{"compound": "(101) surface of α-cristobalite SiO₂ with 4.9 Q³ silanols/nm²", "system": "band of the bend of OH bonded to Si (mixed with the Si-O stretch of OH bonded to Si; the lower in wavenumber of 2 such; one mode per cell) at the reacting site after the step O-HfCl3* + H2O2 → O-HfCl2(OOH)* + HCl (earlier: HfCl4 binds at O-H and loses Cl as HCl), in-plane cell area of 1.6 nm²", "method": "rev-vdW-DF2", "remark": "not checked against measurements; the product may have lower forms", "absolute IR intensity A per cell (E-field perpendicular to the surface) [km/mol]": 55}